Computed values

PW91 run on Ga3As2Sb in I-4m2 finished: average volume per atom = 25.8 Å3/atom
DFT-PBE run on monoclinic TiSiSb₂O in Cm finished: average volume per atom = 22.3 Å3/atom